First-principles data

According to PBEsol on r²SCAN geometries, gallium in place of an niobium atom in amorphous Ni$_{60}$Nb$_{40}$ (mean over sites) (remark: not checked against measurements; a learned potential made the glass; only 1 site gave a value; sites were chosen for an easy hop of the host's atom) has a binding energy to a neighbouring Nb vacancy (positive if they attract) of -0.15 eV and a barrier to hop into a neighbouring Nb vacancy of 0.30 eV.
According to PBEsol on r²SCAN geometries, phosphorus in place of an niobium atom in amorphous NbN (mean over sites) (remark: not checked against measurements; a learned potential made the glass; only 2 sites gave a value; sites were chosen for an easy hop of the host's atom) has a binding energy to a neighbouring Nb vacancy (positive if they attract) of -0.15 eV and an activation energy of the vacancy hop relative to Nb's own (barrier difference less binding) of -0.63 eV.
According to PBEsol on r²SCAN geometries, bismuth in place of an niobium atom in amorphous NbN (mean over sites) (remark: not checked against measurements; a learned potential made the glass; some hops differ from the host atom's; sites were chosen for an easy hop of the host's atom) has a binding energy to a neighbouring Nb vacancy (positive if they attract) of 0.57 eV and an activation energy of the vacancy hop relative to Nb's own (barrier difference less binding) of -1.69 eV.